Relaxed structures from a DFT study of W on Zr's site at the prismatic ⟨a⟩ edge dislocation in Zr (P63/mmc)

They can include metastable forms and reference structures, such as a clean host or a free molecule. Learned potentials proposed many of the starting structures, and made any amorphous part.

The defect in the dipole's cell (WZr647), relaxed in PBEsol with the first 422 atoms held:
648
Lattice="42.8226 0 0 1.4974 33.2304 0 0 0 10.2462" pbc="T T T"
Zr 32.232 1.549 0.002
Zr 25.672 1.623 0.001
Zr 28.947 1.563 0.002
Zr 35.514 1.585 0.002
Zr 22.397 1.718 0.001
Zr 38.797 1.658 0.001
Zr 19.105 1.843 0.001
Zr 27.325 4.314 0.002
Zr 30.59 4.271 0.002
Zr 33.858 4.281 0.002
Zr 37.131 4.336 0.002
Zr 24.057 4.397 0.002
Zr 40.414 4.427 0.001
Zr 20.778 4.509 0.001
Zr 17.471 4.646 0.001
Zr 28.981 7.032 0.002
Zr 32.212 7.011 0.002
Zr 35.45 7.041 0.002
Zr 25.745 7.098 0.002
Zr 38.702 7.116 0.001
Zr 22.488 7.199 0.002
Zr 41.988 7.227 0.001
Zr 19.185 7.325 0.002
Zr 2.51 7.369 0
Zr 5.886 7.537 -0.001
Zr 15.815 7.493 0.002
Zr 9.193 7.571 0
Zr 12.492 7.559 0
Zr 27.467 9.833 0.002
Zr 30.615 9.784 0.002
Zr 33.768 9.786 0.002
Zr 36.917 9.84 0.002
Zr 24.33 9.92 0.002
Zr 40.05 9.937 0.001
Zr 21.213 10.041 0.002
Zr 43.151 10.082 0
Zr 18.153 10.219 0.001
Zr 3.355 10.304 0
Zr 6.324 10.525 0
Zr 15.158 10.459 0
Zr 9.267 10.57 -0.001
Zr 12.204 10.558 0.001
Zr 29.077 12.608 0.002
Zr 32.178 12.577 0.002
Zr 35.278 12.61 0.002
Zr 25.98 12.685 0.002
Zr 38.373 12.695 0.002
Zr 22.896 12.801 0.002
Zr 41.447 12.831 0.001
Zr 1.659 13.036 0
Zr 19.847 12.976 0.001
Zr 4.687 13.236 0
Zr 16.818 13.181 0.001
Zr 7.727 13.33 0
Zr 10.751 13.344 0
Zr 13.777 13.309 0.001
Zr 30.638 15.406 0.002
Zr 33.693 15.406 0.002
Zr 27.572 15.465 0.002
Zr 36.757 15.468 0.002
Zr 24.507 15.57 0.001
Zr 39.818 15.588 0.002
Zr 21.46 15.733 0.001
Zr 42.86 15.772 0.001
Zr 18.414 15.911 0.001
Zr 15.351 16.044 0
Zr 32.156 18.249 0.002
Zr 26.093 18.335 0.001
Zr 29.136 18.255 0.001
Zr 35.175 18.259 0.002
Zr 38.214 18.342 0.002
Zr 23.054 18.491 0.001
Zr 41.251 18.511 0.001
Zr 19.999 18.65 0.001
Zr 27.659 21.09 0.001
Zr 30.646 21.107 0.002
Zr 33.649 21.113 0.002
Zr 36.638 21.099 0.002
Zr 24.653 21.218 0.001
Zr 39.639 21.227 0.002
Zr 21.606 21.376 0
Zr 26.25 23.966 0.001
Zr 29.192 23.987 0.002
Zr 32.144 23.988 0.002
Zr 35.098 23.994 0.003
Zr 38.037 23.979 0.003
Zr 23.232 24.093 0
Zr 25.383 26.79 0
Zr 28.746 26.793 0
Zr 32.094 26.797 0.001
Zr 35.438 26.797 0.002
Zr 38.808 26.79 0.002
Zr 22.065 26.892 0
Zr 27.112 29.431 0.001
Zr 30.425 29.421 0.002
Zr 33.754 29.421 0.002
Zr 37.078 29.42 0.001
Zr 23.828 29.511 0.001
Zr 28.782 32.109 0.001
Zr 32.086 32.084 0.002
Zr 35.396 32.091 0.002
Zr 38.689 32.14 0.002
Zr 25.501 32.178 0.001
Zr 22.217 32.285 0.001
Zr 27.29 0.741 2.563
Zr 30.582 0.717 2.563
Zr 33.878 0.727 2.563
Zr 24.01 0.812 2.562
Zr 37.167 0.782 2.563
Zr 20.722 0.927 2.562
Zr 28.945 3.427 2.563
Zr 32.221 3.416 2.563
Zr 35.497 3.45 2.563
Zr 25.674 3.481 2.563
Zr 38.778 3.525 2.563
Zr 22.4 3.577 2.563
Zr 42.074 3.641 2.563
Zr 19.111 3.702 2.562
Zr 15.829 3.793 2.562
Zr 30.59 6.118 2.563
Zr 33.822 6.127 2.563
Zr 24.126 6.227 2.563
Zr 27.36 6.154 2.563
Zr 37.06 6.177 2.563
Zr 20.871 6.325 2.563
Zr 40.314 6.259 2.563
Zr 0.78 6.364 2.562
Zr 4.149 6.444 2.561
Zr 10.855 6.436 2.562
Zr 14.204 6.439 2.563
Zr 17.565 6.43 2.563
Zr 32.183 8.837 2.564
Zr 25.886 8.916 2.563
Zr 29.029 8.854 2.564
Zr 35.339 8.866 2.564
Zr 38.481 8.937 2.563
Zr 22.765 9.011 2.563
Zr 41.598 9.038 2.562
Zr 19.672 9.122 2.563
Zr 1.852 9.156 2.561
Zr 7.788 9.242 2.561
Zr 10.742 9.245 2.56
Zr 13.693 9.245 2.559
Zr 4.849 9.253 2.56
Zr 16.643 9.253 2.563
Zr 27.494 11.63 2.563
Zr 30.61 11.58 2.564
Zr 33.733 11.583 2.563
Zr 36.851 11.641 2.563
Zr 24.39 11.719 2.563
Zr 39.957 11.738 2.563
Zr 21.299 11.835 2.563
Zr 43.042 11.869 2.562
Zr 3.256 12.031 2.561
Zr 18.245 11.991 2.562
Zr 6.252 12.135 2.561
Zr 9.245 12.12 2.561
Zr 12.247 12.128 2.562
Zr 15.234 12.129 2.562
Zr 32.161 14.324 2.564
Zr 25.983 14.445 2.563
Zr 29.068 14.361 2.563
Zr 35.254 14.362 2.564
Zr 38.341 14.453 2.564
Zr 22.905 14.56 2.562
Zr 41.419 14.58 2.563
Zr 19.847 14.716 2.562
Zr 1.649 14.751 2.562
Zr 4.686 14.91 2.562
Zr 16.806 14.877 2.562
Zr 13.764 14.97 2.562
Zr 30.622 17.101 2.563
Zr 33.682 17.101 2.564
Zr 27.554 17.172 2.563
Zr 36.75 17.173 2.564
Zr 24.488 17.296 2.563
Zr 39.817 17.304 2.563
Zr 21.44 17.472 2.562
Zr 42.862 17.494 2.562
Zr 18.396 17.64 2.562
Zr 29.122 19.912 2.563
Zr 32.146 19.887 2.563
Zr 35.17 19.91 2.563
Zr 26.08 20.024 2.562
Zr 38.212 20.021 2.564
Zr 23.052 20.226 2.562
Zr 41.238 20.234 2.563
Zr 20.008 20.408 2.561
Zr 27.732 22.744 2.562
Zr 30.681 22.669 2.563
Zr 33.617 22.665 2.564
Zr 36.563 22.726 2.563
Zr 24.744 22.982 2.562
Zr 39.538 22.972 2.564
Zr 21.695 23.168 2.561
Zr 27.134 25.717 2.561
Zr 30.45 25.669 2.563
Zr 33.748 25.666 2.564
Zr 37.06 25.709 2.564
Zr 23.76 25.888 2.561
Zr 28.781 28.512 2.563
Zr 32.09 28.497 2.563
Zr 35.4 28.51 2.563
Zr 25.473 28.568 2.562
Zr 38.716 28.563 2.563
Zr 22.161 28.705 2.562
Zr 30.427 31.237 2.563
Zr 33.737 31.235 2.563
Zr 27.125 31.271 2.563
Zr 37.046 31.26 2.563
Zr 23.836 31.37 2.562
Zr 32.232 1.549 5.125
Zr 25.672 1.623 5.125
Zr 28.947 1.563 5.125
Zr 35.515 1.585 5.125
Zr 22.397 1.718 5.124
Zr 38.797 1.658 5.125
Zr 19.105 1.843 5.124
Zr 27.325 4.314 5.125
Zr 30.59 4.271 5.125
Zr 33.857 4.28 5.125
Zr 37.131 4.336 5.125
Zr 24.057 4.397 5.125
Zr 40.414 4.427 5.124
Zr 20.778 4.509 5.124
Zr 17.471 4.646 5.124
Zr 28.981 7.032 5.125
Zr 32.212 7.011 5.125
Zr 35.45 7.041 5.125
Zr 25.745 7.098 5.125
Zr 38.702 7.116 5.125
Zr 22.489 7.199 5.125
Zr 41.988 7.227 5.124
Zr 19.185 7.325 5.125
Zr 2.51 7.369 5.123
Zr 5.886 7.537 5.122
Zr 15.815 7.493 5.125
Zr 9.193 7.571 5.123
Zr 12.492 7.559 5.123
Zr 27.467 9.833 5.125
Zr 30.615 9.784 5.125
Zr 33.768 9.786 5.125
Zr 36.917 9.84 5.125
Zr 24.33 9.92 5.125
Zr 40.05 9.937 5.124
Zr 21.213 10.041 5.125
Zr 43.151 10.082 5.123
Zr 18.153 10.219 5.124
Zr 3.355 10.304 5.123
Zr 6.324 10.525 5.123
Zr 15.158 10.459 5.123
Zr 9.267 10.57 5.123
Zr 12.204 10.558 5.124
Zr 29.077 12.608 5.125
Zr 32.178 12.577 5.125
Zr 35.278 12.609 5.125
Zr 25.98 12.685 5.125
Zr 38.373 12.694 5.125
Zr 22.896 12.801 5.125
Zr 41.447 12.831 5.124
Zr 1.659 13.036 5.123
Zr 19.847 12.975 5.125
Zr 4.687 13.236 5.123
Zr 16.818 13.181 5.124
Zr 7.727 13.33 5.123
Zr 10.75 13.344 5.123
Zr 13.776 13.309 5.124
Zr 30.638 15.406 5.125
Zr 33.693 15.406 5.125
Zr 27.572 15.465 5.125
Zr 36.757 15.468 5.125
Zr 24.507 15.57 5.124
Zr 39.818 15.588 5.125
Zr 21.46 15.733 5.124
Zr 42.86 15.772 5.124
Zr 18.414 15.911 5.124
Zr 15.351 16.044 5.124
Zr 32.156 18.248 5.125
Zr 26.093 18.335 5.124
Zr 29.136 18.255 5.125
Zr 35.175 18.259 5.125
Zr 38.214 18.342 5.125
Zr 23.054 18.491 5.124
Zr 41.251 18.511 5.124
Zr 19.999 18.65 5.124
Zr 27.658 21.09 5.124
Zr 30.646 21.107 5.125
Zr 33.649 21.112 5.125
Zr 36.638 21.099 5.125
Zr 24.653 21.218 5.124
Zr 39.639 21.227 5.125
Zr 21.606 21.376 5.123
Zr 26.25 23.966 5.124
Zr 29.192 23.987 5.125
Zr 32.144 23.988 5.126
Zr 35.098 23.993 5.126
Zr 38.036 23.979 5.126
Zr 23.232 24.093 5.123
Zr 25.383 26.79 5.123
Zr 28.746 26.793 5.123
Zr 32.094 26.797 5.125
Zr 35.438 26.797 5.125
Zr 38.808 26.79 5.125
Zr 22.065 26.892 5.123
Zr 27.111 29.431 5.124
Zr 30.425 29.421 5.125
Zr 33.754 29.421 5.125
Zr 37.078 29.42 5.124
Zr 23.828 29.511 5.124
Zr 28.782 32.109 5.125
Zr 32.086 32.084 5.125
Zr 35.396 32.091 5.125
Zr 38.689 32.14 5.125
Zr 25.501 32.178 5.124
Zr 22.217 32.285 5.124
Zr 27.29 0.741 7.686
Zr 30.582 0.717 7.686
Zr 33.878 0.727 7.686
Zr 24.01 0.812 7.685
Zr 37.167 0.782 7.686
Zr 20.722 0.927 7.685
Zr 28.945 3.427 7.686
Zr 32.221 3.416 7.686
Zr 35.497 3.45 7.686
Zr 25.674 3.481 7.686
Zr 38.778 3.526 7.686
Zr 22.4 3.577 7.686
Zr 42.074 3.641 7.686
Zr 19.111 3.702 7.685
Zr 15.829 3.793 7.685
Zr 30.59 6.118 7.686
Zr 33.822 6.127 7.686
Zr 24.126 6.227 7.686
Zr 27.36 6.154 7.686
Zr 37.06 6.177 7.686
Zr 20.871 6.325 7.686
Zr 40.314 6.259 7.686
Zr 0.78 6.364 7.685
Zr 4.149 6.444 7.684
Zr 10.855 6.436 7.685
Zr 14.203 6.439 7.686
Zr 17.565 6.43 7.686
Zr 32.183 8.837 7.687
Zr 25.886 8.916 7.686
Zr 29.029 8.854 7.687
Zr 35.339 8.866 7.687
Zr 38.481 8.937 7.686
Zr 22.765 9.011 7.686
Zr 41.598 9.038 7.685
Zr 19.672 9.122 7.686
Zr 1.852 9.156 7.684
Zr 7.788 9.242 7.684
Zr 10.742 9.245 7.683
Zr 13.693 9.245 7.682
Zr 4.849 9.253 7.683
Zr 16.643 9.253 7.686
Zr 27.495 11.63 7.686
Zr 30.61 11.58 7.687
Zr 33.733 11.583 7.687
Zr 36.851 11.641 7.686
Zr 24.39 11.719 7.686
Zr 39.957 11.738 7.686
Zr 21.299 11.835 7.686
Zr 43.042 11.869 7.685
Zr 3.256 12.031 7.684
Zr 18.245 11.991 7.685
Zr 6.252 12.135 7.684
Zr 9.245 12.12 7.684
Zr 12.247 12.129 7.685
Zr 15.234 12.129 7.685
Zr 32.161 14.324 7.687
Zr 25.983 14.445 7.686
Zr 29.068 14.36 7.687
Zr 35.254 14.362 7.687
Zr 38.341 14.453 7.687
Zr 22.905 14.56 7.686
Zr 41.419 14.58 7.686
Zr 19.847 14.716 7.685
Zr 1.649 14.751 7.685
Zr 4.686 14.91 7.685
Zr 16.806 14.877 7.685
Zr 13.764 14.969 7.685
Zr 30.622 17.101 7.686
Zr 33.682 17.101 7.687
Zr 27.554 17.172 7.686
Zr 36.75 17.173 7.687
Zr 24.488 17.296 7.686
Zr 39.817 17.304 7.686
Zr 21.44 17.472 7.685
Zr 42.862 17.494 7.685
Zr 18.396 17.64 7.685
Zr 29.122 19.912 7.686
Zr 32.146 19.887 7.686
Zr 35.17 19.909 7.687
Zr 26.08 20.024 7.685
Zr 38.212 20.021 7.687
Zr 23.052 20.226 7.685
Zr 41.238 20.234 7.686
Zr 20.008 20.408 7.684
Zr 27.732 22.744 7.686
Zr 30.681 22.669 7.686
Zr 33.617 22.665 7.686
Zr 36.563 22.726 7.686
Zr 24.745 22.982 7.685
Zr 39.538 22.973 7.687
Zr 21.695 23.168 7.684
Zr 27.134 25.717 7.684
Zr 30.45 25.669 7.686
Zr 33.748 25.666 7.687
Zr 37.06 25.709 7.687
Zr 23.76 25.888 7.684
Zr 28.781 28.512 7.686
Zr 32.09 28.497 7.686
Zr 35.4 28.51 7.686
Zr 25.473 28.568 7.685
Zr 38.716 28.563 7.686
Zr 22.161 28.705 7.685
Zr 30.427 31.237 7.686
Zr 33.737 31.235 7.686
Zr 27.125 31.271 7.686
Zr 37.046 31.26 7.686
Zr 23.836 31.37 7.685
Zr 42.096 1.772 0.001
Zr 2.61 1.888 0.001
Zr 5.907 1.962 0.001
Zr 9.197 1.982 0
Zr 12.501 1.976 0
Zr 15.814 1.952 0.001
Zr 0.902 4.544 0.001
Zr 4.239 4.676 0
Zr 7.544 4.723 0
Zr 10.845 4.729 0
Zr 14.155 4.707 0.001
Zr 3.088 15.959 0.001
Zr 6.156 16.082 0.001
Zr 9.221 16.143 0
Zr 12.281 16.13 0
Zr 1.485 18.676 0.001
Zr 4.573 18.812 0
Zr 16.924 18.769 0.001
Zr 7.655 18.895 0
Zr 10.746 18.921 0
Zr 13.835 18.871 0
Zr 42.685 21.386 0.002
Zr 2.95 21.509 0.001
Zr 18.52 21.494 0
Zr 6.069 21.635 0.001
Zr 15.422 21.586 0
Zr 9.182 21.675 0.001
Zr 12.298 21.669 0
Zr 41.049 24.099 0.002
Zr 1.316 24.21 0.002
Zr 20.145 24.205 0
Zr 4.429 24.302 0.001
Zr 17.029 24.301 0
Zr 7.571 24.409 0
Zr 10.749 24.422 0
Zr 13.899 24.361 0
Zr 42.167 26.889 0.002
Zr 2.628 26.995 0.001
Zr 18.802 26.993 0
Zr 5.884 27.056 0.001
Zr 9.111 27.093 0
Zr 12.329 27.096 0
Zr 15.561 27.074 0
Zr 40.375 29.478 0.001
Zr 20.54 29.638 0.001
Zr 43.683 29.618 0.001
Zr 4.133 29.725 0.001
Zr 17.269 29.74 0
Zr 7.448 29.763 0.001
Zr 10.714 29.794 0
Zr 14.018 29.801 0
Zr 41.98 32.236 0.002
Zr 2.471 32.378 0.001
Zr 5.793 32.43 0.001
Zr 18.932 32.407 0.001
Zr 9.065 32.475 0.001
Zr 12.34 32.484 0
Zr 15.654 32.493 0.001
Zr 5.743 28.937 2.545
Zr 12.403 28.979 2.544
Zr 40.462 0.888 2.563
Zr 0.951 1.029 2.562
Zr 17.439 1.042 2.562
Zr 4.259 1.079 2.564
Zr 7.548 1.101 2.57
Zr 10.849 1.123 2.564
Zr 14.163 1.124 2.562
Zr 2.576 3.764 2.563
Zr 5.874 3.792 2.564
Zr 9.186 3.79 2.564
Zr 12.509 3.803 2.562
Zr 7.513 6.426 2.564
Zr 7.723 14.981 2.562
Zr 10.74 14.988 2.562
Zr 3.09 17.679 2.562
Zr 6.15 17.787 2.562
Zr 9.209 17.84 2.562
Zr 12.261 17.832 2.562
Zr 15.328 17.76 2.562
Zr 1.462 20.431 2.564
Zr 16.925 20.533 2.562
Zr 4.548 20.58 2.563
Zr 13.824 20.634 2.562
Zr 7.635 20.654 2.562
Zr 10.729 20.675 2.563
Zr 42.579 23.178 2.563
Zr 2.87 23.318 2.565
Zr 18.583 23.294 2.561
Zr 15.447 23.39 2.564
Zr 6.015 23.454 2.574
Zr 9.149 23.478 2.556
Zr 12.293 23.48 2.569
Zr 40.445 25.892 2.564
Zr 20.448 26.015 2.561
Zr 43.776 26.023 2.559
Zr 4.224 26.136 2.558
Zr 17.186 26.118 2.558
Zr 13.951 26.193 2.559
Zr 7.514 26.294 2.627
Zr 10.677 26.299 2.628
Zr 42.044 28.705 2.563
Zr 2.496 28.826 2.566
Zr 18.886 28.82 2.561
Zr 9.081 28.908 2.578
Zr 15.635 28.908 2.566
Zr 40.347 31.347 2.563
Zr 20.544 31.497 2.562
Zr 43.659 31.491 2.562
Zr 4.119 31.601 2.558
Zr 7.426 31.614 2.58
Zr 10.707 31.642 2.578
Zr 17.273 31.6 2.561
Zr 14.011 31.673 2.558
Zr 42.098 1.77 5.124
Zr 2.612 1.88 5.124
Zr 5.905 1.935 5.124
Zr 9.195 1.955 5.123
Zr 12.496 1.968 5.123
Zr 15.812 1.95 5.124
Zr 0.904 4.541 5.124
Zr 4.24 4.669 5.123
Zr 7.542 4.71 5.123
Zr 10.842 4.722 5.123
Zr 14.152 4.704 5.124
Zr 3.089 15.961 5.124
Zr 6.156 16.086 5.123
Zr 9.221 16.148 5.123
Zr 12.281 16.133 5.123
Zr 1.488 18.678 5.124
Zr 4.576 18.817 5.123
Zr 16.922 18.771 5.124
Zr 7.657 18.906 5.123
Zr 10.743 18.93 5.123
Zr 13.832 18.876 5.123
Zr 42.688 21.388 5.125
Zr 2.958 21.52 5.124
Zr 18.518 21.496 5.123
Zr 6.077 21.648 5.124
Zr 15.415 21.594 5.123
Zr 9.179 21.701 5.123
Zr 12.293 21.679 5.123
Zr 41.048 24.098 5.125
Zr 1.313 24.214 5.125
Zr 20.145 24.204 5.123
Zr 4.434 24.333 5.124
Zr 17.029 24.305 5.123
Zr 13.89 24.384 5.123
Zr 7.631 24.486 5.123
Zr 10.705 24.473 5.123
Zr 42.169 26.887 5.125
Zr 2.615 26.99 5.124
W 9.125 27.028 5.123
Zr 18.8 26.992 5.123
Zr 5.829 27.082 5.124
Zr 12.366 27.121 5.123
Zr 15.571 27.067 5.123
Zr 40.375 29.477 5.125
Zr 7.488 29.567 5.124
Zr 10.676 29.603 5.123
Zr 20.54 29.637 5.123
Zr 43.68 29.619 5.124
Zr 4.142 29.73 5.124
Zr 17.27 29.742 5.123
Zr 14 29.804 5.123
Zr 41.981 32.237 5.125
Zr 2.476 32.372 5.124
Zr 5.787 32.394 5.124
Zr 9.062 32.41 5.124
Zr 12.342 32.45 5.124
Zr 18.93 32.407 5.124
Zr 15.647 32.485 5.124
Zr 7.514 26.294 7.621
Zr 10.676 26.299 7.618
Zr 40.462 0.888 7.686
Zr 0.952 1.029 7.686
Zr 17.439 1.042 7.685
Zr 4.259 1.079 7.683
Zr 7.548 1.101 7.677
Zr 10.849 1.123 7.683
Zr 14.163 1.124 7.685
Zr 2.576 3.764 7.685
Zr 5.873 3.792 7.683
Zr 9.186 3.79 7.682
Zr 12.509 3.803 7.685
Zr 7.513 6.426 7.682
Zr 7.722 14.981 7.685
Zr 10.74 14.988 7.684
Zr 3.09 17.679 7.685
Zr 6.15 17.787 7.685
Zr 9.209 17.84 7.685
Zr 12.261 17.831 7.685
Zr 15.327 17.761 7.684
Zr 1.462 20.432 7.684
Zr 16.925 20.533 7.684
Zr 4.548 20.58 7.684
Zr 13.824 20.634 7.684
Zr 7.635 20.654 7.685
Zr 10.729 20.675 7.683
Zr 42.579 23.178 7.687
Zr 2.87 23.318 7.683
Zr 18.583 23.294 7.684
Zr 15.447 23.39 7.682
Zr 6.015 23.454 7.673
Zr 9.149 23.478 7.691
Zr 12.293 23.48 7.678
Zr 40.445 25.893 7.686
Zr 20.448 26.015 7.684
Zr 43.776 26.023 7.69
Zr 4.224 26.136 7.69
Zr 17.186 26.119 7.687
Zr 13.951 26.193 7.687
Zr 42.044 28.705 7.686
Zr 2.496 28.826 7.682
Zr 18.886 28.82 7.685
Zr 5.743 28.936 7.702
Zr 9.082 28.907 7.669
Zr 15.635 28.908 7.68
Zr 12.404 28.98 7.703
Zr 40.347 31.348 7.686
Zr 20.544 31.497 7.685
Zr 43.659 31.491 7.687
Zr 4.119 31.601 7.69
Zr 7.426 31.614 7.667
Zr 10.707 31.642 7.668
Zr 17.273 31.6 7.686
Zr 14.011 31.672 7.689

The defect in the perfect supercell (WZr255), relaxed in PBEsol with the first 38 atoms held:
256
Lattice="25.4644 0 0 12.7322 22.0528 0 0 0 10.2462" pbc="T T T"
Zr 12.732 1.838 0
Zr 12.732 7.351 0
Zr 11.141 10.108 0
Zr 14.324 10.108 0
Zr 19.098 12.864 0
Zr 31.83 12.864 0
Zr 23.873 15.621 0
Zr 27.056 15.621 0
Zr 25.464 18.377 0
Zr 12.732 3.676 2.562
Zr 12.732 9.189 2.562
Zr 7.958 11.945 2.562
Zr 17.507 11.945 2.562
Zr 22.281 14.702 2.562
Zr 25.464 14.702 2.562
Zr 28.648 14.702 2.562
Zr 23.873 17.459 2.562
Zr 27.056 17.459 2.562
Zr 25.464 20.215 2.562
Zr 12.732 1.838 5.123
Zr 12.732 7.351 5.123
Zr 11.141 10.108 5.123
Zr 14.324 10.108 5.123
Zr 19.098 12.864 5.123
Zr 31.83 12.864 5.123
Zr 23.873 15.621 5.123
Zr 27.056 15.621 5.123
Zr 25.464 18.377 5.123
Zr 12.732 3.676 7.685
Zr 12.732 9.189 7.685
Zr 7.958 11.945 7.685
Zr 17.507 11.945 7.685
Zr 22.281 14.702 7.685
Zr 25.464 14.702 7.685
Zr 28.648 14.702 7.685
Zr 23.873 17.459 7.685
Zr 27.056 17.459 7.685
Zr 25.464 20.215 7.685
Zr 6.329 1.843 0
Zr 9.533 1.839 0
Zr 15.932 1.84 0
Zr 19.137 1.843 0
W 25.459 1.839 0.003
Zr 3.077 1.861 0.002
Zr 23.911 4.491 0
Zr 27.024 4.494 0.001
Zr 4.756 4.584 -0.001
Zr 7.95 4.593 0.001
Zr 11.139 4.592 0.001
Zr 14.327 4.593 0
Zr 17.518 4.593 0
Zr 20.712 4.583 0.001
Zr 6.361 7.345 0.001
Zr 9.546 7.349 0
Zr 15.92 7.35 0
Zr 19.107 7.345 0
Zr 22.298 7.316 0.001
Zr 25.466 7.312 0
Zr 28.632 7.317 0
Zr 7.955 10.108 0
Zr 17.511 10.107 0
Zr 20.698 10.093 0
Zr 23.875 10.093 0.001
Zr 27.055 10.093 0
Zr 30.232 10.093 0
Zr 9.55 12.868 0
Zr 12.734 12.869 0
Zr 15.917 12.867 0
Zr 22.282 12.86 0
Zr 25.464 12.86 0.001
Zr 28.647 12.861 0
Zr 11.145 15.631 0
Zr 14.323 15.631 0
Zr 17.498 15.636 0
Zr 20.687 15.624 0.001
Zr 30.244 15.625 0
Zr 33.433 15.635 0
Zr 12.734 18.402 0
Zr 15.893 18.41 0.001
Zr 19.086 18.387 0.001
Zr 22.277 18.38 0.001
Zr 28.653 18.381 0
Zr 31.845 18.388 0
Zr 35.038 18.409 0
Zr 20.675 21.141 0.001
Zr 23.869 21.135 0
Zr 27.061 21.136 0
Zr 30.255 21.141 0
Zr 14.253 21.219 0
Zr 17.473 21.155 0.001
Zr 33.457 21.154 -0.001
Zr 1.534 0.954 2.524
Zr 23.931 0.952 2.523
Zr 25.466 3.609 2.524
Zr 4.748 0.922 2.554
Zr 7.943 0.921 2.561
Zr 11.135 0.919 2.561
Zr 14.326 0.919 2.561
Zr 17.519 0.92 2.561
Zr 20.714 0.922 2.553
Zr 3.211 3.692 2.58
Zr 6.373 3.678 2.561
Zr 9.551 3.676 2.562
Zr 15.913 3.676 2.561
Zr 19.092 3.677 2.561
Zr 22.257 3.69 2.579
Zr 4.78 6.438 2.56
Zr 7.959 6.433 2.563
Zr 11.14 6.432 2.562
Zr 14.323 6.433 2.561
Zr 17.504 6.433 2.563
Zr 20.684 6.436 2.561
Zr 23.882 6.408 2.554
Zr 27.046 6.408 2.554
Zr 6.368 9.19 2.562
Zr 9.549 9.189 2.562
Zr 15.914 9.189 2.561
Zr 19.095 9.19 2.561
Zr 22.285 9.175 2.562
Zr 25.463 9.175 2.557
Zr 28.642 9.175 2.561
Zr 11.141 11.945 2.561
Zr 14.323 11.944 2.561
Zr 20.69 11.941 2.561
Zr 23.872 11.939 2.561
Zr 27.054 11.939 2.56
Zr 30.237 11.941 2.561
Zr 9.549 14.7 2.562
Zr 12.732 14.699 2.563
Zr 15.915 14.698 2.562
Zr 19.095 14.704 2.561
Zr 31.833 14.704 2.561
Zr 11.138 17.452 2.56
Zr 14.325 17.451 2.561
Zr 17.497 17.468 2.562
Zr 20.684 17.461 2.561
Zr 30.243 17.462 2.56
Zr 33.43 17.469 2.561
Zr 12.732 20.186 2.579
Zr 15.898 20.235 2.555
Zr 19.085 20.221 2.558
Zr 22.274 20.217 2.561
Zr 28.653 20.218 2.56
Zr 31.841 20.222 2.556
Zr 35.029 20.235 2.553
Zr 3.173 1.827 5.124
Zr 6.347 1.838 5.124
Zr 9.54 1.838 5.123
Zr 15.925 1.838 5.123
Zr 19.118 1.838 5.123
Zr 22.293 1.828 5.122
Zr 25.466 1.839 5.124
Zr 4.784 4.601 5.124
Zr 7.96 4.593 5.124
Zr 11.141 4.593 5.124
Zr 14.325 4.594 5.123
Zr 17.507 4.593 5.123
Zr 20.683 4.6 5.123
Zr 23.89 4.591 5.123
Zr 27.042 4.591 5.125
Zr 22.293 7.335 5.124
Zr 28.638 7.335 5.123
Zr 6.366 7.354 5.124
Zr 9.549 7.351 5.123
Zr 15.916 7.351 5.123
Zr 19.101 7.354 5.123
Zr 25.466 7.355 5.123
Zr 7.957 10.109 5.124
Zr 17.508 10.108 5.123
Zr 20.695 10.101 5.123
Zr 23.875 10.108 5.124
Zr 27.055 10.108 5.123
Zr 30.235 10.1 5.123
Zr 9.549 12.866 5.123
Zr 12.733 12.865 5.123
Zr 15.917 12.865 5.123
Zr 22.282 12.864 5.123
Zr 25.465 12.865 5.123
Zr 28.647 12.864 5.123
Zr 11.14 15.622 5.123
Zr 14.328 15.621 5.123
Zr 17.503 15.629 5.123
Zr 20.69 15.622 5.123
Zr 30.241 15.623 5.123
Zr 33.427 15.629 5.123
Zr 12.734 18.369 5.123
Zr 15.908 18.396 5.124
Zr 19.099 18.38 5.124
Zr 22.282 18.378 5.124
Zr 28.648 18.378 5.123
Zr 31.832 18.38 5.123
Zr 35.023 18.395 5.123
Zr 17.51 21.134 5.124
Zr 20.689 21.134 5.123
Zr 23.872 21.134 5.123
Zr 27.058 21.134 5.123
Zr 30.242 21.134 5.123
Zr 33.421 21.134 5.123
Zr 36.602 21.149 5.122
Zr 14.328 21.151 5.123
Zr 4.747 0.922 7.694
Zr 7.942 0.92 7.685
Zr 11.135 0.919 7.685
Zr 14.326 0.919 7.685
Zr 17.518 0.921 7.685
Zr 20.713 0.922 7.691
Zr 1.53 0.953 7.725
Zr 23.927 0.95 7.722
Zr 25.463 3.606 7.725
Zr 3.207 3.689 7.666
Zr 6.373 3.677 7.686
Zr 9.55 3.676 7.686
Zr 15.912 3.677 7.685
Zr 19.09 3.678 7.686
Zr 22.254 3.69 7.666
Zr 4.779 6.437 7.686
Zr 7.958 6.433 7.684
Zr 11.139 6.432 7.685
Zr 14.322 6.432 7.685
Zr 17.503 6.433 7.683
Zr 20.683 6.436 7.686
Zr 23.882 6.406 7.692
Zr 27.045 6.407 7.693
Zr 6.367 9.19 7.686
Zr 9.549 9.188 7.685
Zr 15.913 9.189 7.685
Zr 19.095 9.19 7.685
Zr 22.285 9.175 7.686
Zr 25.463 9.174 7.69
Zr 28.641 9.176 7.685
Zr 11.14 11.944 7.685
Zr 14.323 11.944 7.685
Zr 20.69 11.941 7.685
Zr 23.872 11.939 7.687
Zr 27.054 11.939 7.687
Zr 30.236 11.941 7.685
Zr 9.549 14.699 7.685
Zr 12.732 14.699 7.683
Zr 15.915 14.698 7.685
Zr 19.095 14.705 7.685
Zr 31.833 14.704 7.685
Zr 14.324 17.45 7.686
Zr 11.138 17.45 7.686
Zr 17.496 17.469 7.686
Zr 20.684 17.461 7.687
Zr 30.244 17.462 7.686
Zr 33.429 17.468 7.685
Zr 12.731 20.184 7.666
Zr 15.897 20.236 7.693
Zr 19.085 20.221 7.69
Zr 22.274 20.217 7.687
Zr 28.652 20.218 7.686
Zr 31.841 20.222 7.689
Zr 35.028 20.234 7.691
Zr 22.388 1.859 10.245
Zr 36.677 21.216 10.245
